First-principles data

Compound  System  Method  Remark  Result
O-deficient, Ca-doped monoclinic Hf0.5Zr0.5O2 (P21/c), 6.25% of cation sites holding Ca and 3.12% of O sites empty for charge neutrality  clamped to the polar phase's (001) plane at -2% biaxial strain, in its own lowest orientation, one quasi-random Hf15Zr15Ca2O62 cell  HSE06 on r²SCAN+rVV10 geometries  not checked against measurements  highest occupied energy level vs. that of the ferroelectric Pca2_1 film, aligned on the anions -0.10 eV; conduction band edge relative to that of the polar Pca21 film, with levels aligned at the anions 0.10 eV
a-In-Zn-O (cation ratio In:Zn = 2:1)  O atom (neighbours In at 2.09 Å (which has 5 O), In at 2.17 Å (5 O), In at 2.19 Å (6 O), In at 2.35 Å (6 O)), defect-free, quenched sample 7, 1 eV broadening, energy scale calibrated to ZnO's measured peak  LAK with a full core hole on r²SCAN geometries  not checked against measurements; a learned potential made the glass  σ_peak (O K-edge absorption, 1st of 3 peaks) 1.18 Mb; O K-edge XAS peak cross-section (peak 2 of 3) 0.68 Mb; photoabsorption cross-section σ at the 3rd of 3 O K-edge peaks 0.54 Mb